First-principles data

Calculations on the reaction H2S(g) → SH* + H* (dissociative adsorption; SH goes to the Ga atom and H to the P atom) at two bonded surface atoms (bare Ga and bare P) on bare GaP (110) surface (1.25 nm² cell) with r2SCAN+rVV10 yield a product bond length r(S–Ga) for the newly formed bond of 2.23 angstrom and a product bond length r(H–P) for the newly formed bond of 1.42 angstrom.